Simulation summary

Q: What does MACE-MPA-0 (machine-learned potential) give for WRu2Ir (Cmcm)?
A: The bulk modulus is 387 GPa.

Task: estimate the HSE result for Hf3AuN (Pm-3m).
Answer: bulk modulus 185 GPa

Task: estimate the r²SCAN result for a (100) slab of TiPt8 (I4/mmm) (12.4 Å film).
Answer: surface energy 2.31 J/m²

Q: What does r²SCAN give for Mg3PtGa3Ge2 (P-62m)?
A: The formation energy is -0.39 eV per atom.

Task: estimate the GGA-PBEsol result for a (010)-oriented film of gallium (about 12 Å thick).
Answer: lattice constant a 2.778 Å, lattice constant b 3.246 Å, mean distance to the nearest neighbour 2.728 Å and height between the outermost atoms 10.21 Å

Q: What does r2SCAN+D3(BJ) give for Al incorporated on the Ga sublattice (AlGa) (next to 1 Ga and 3 S) in ordered In0.25Ga0.75Se0.75S0.25 (R3m) (1 in 12)?
A: The lattice constant a is 3.773 Å, the lattice constant c is 48.59 Å, the mean distance from the doped site to its 4 nearest neighbours is 2.373 Å and the change in volume per atom is 0.017 %.

Q: What does mBEEF give for VPd3 (Pm-3m)?
A: The largest spin moment on one atom is 1.889 μB.

Q: What does HSE give for Ti substituting for Nb in NbMo2CrC2 (P3m1) (1 in 4) (remark: doubtful: the average over energy may be far from the value at the Fermi level itself, and can even change the other way)?
A: The density of states within about 0.4 eV of the Fermi level is 0.383 states/eV per atom.